DFT results

r2SCAN+rVV10 run on CuSb2 (Pnnm) finished: net spin moment = 0.0 μB/atom
r2SCAN+U run on NaCuO2 (Fd-3m) finished: net spin moment = 0.5 μB/atom
r²SCAN run on SiP2O7 (P63/m) finished: net spin moment = 0.0 μB/atom
r²SCAN run on Cu2MgSiSe4 (I-4) finished: net spin moment = 0.0 μB/atom
r2SCAN+rVV10 run on V5La2Sb3 (Amm2) (remark: the magnetic order is undecided) finished: net spin moment = 0.0 μB/atom
r2SCAN+rVV10 run on LaHfO6As (P-1) finished: net spin moment = 0.0 μB/atom
r²SCAN run on InN (P42/mnm) finished: net spin moment = 0.0 μB/atom
r2SCAN+rVV10 run on Y2NiSnSe6 (P-31m) finished: net spin moment = 0.0 μB/atom
r2SCAN+rVV10 run on NiAs2S4 (C2/m) finished: net spin moment = 0.0 μB/atom
r²SCAN run on CuLaSrN2 (Pnma) finished: net spin moment = 0.0 μB/atom
r²SCAN run on IrNi6 (C2/m) finished: net spin moment = 0.8 μB/atom
r²SCAN run on Ca3TeSe2 (P21/m) finished: net spin moment = 0.0 μB/atom
r2SCAN+rVV10 run on ScGeSeF5 (Imma) finished: net spin moment = 0.0 μB/atom
r²SCAN run on CoY (P63/mmc) finished: net spin moment = 0.0 μB/atom [measured: CoY (amorphous): saturation moment per atom 0.3 μB (film, 4.2 K)]
r2SCAN+rVV10 run on NbGaSbO5 (C2) finished: net spin moment = 0.0 μB/atom
r²SCAN run on PdZrB (Pmmm) finished: net spin moment = 0.0 μB/atom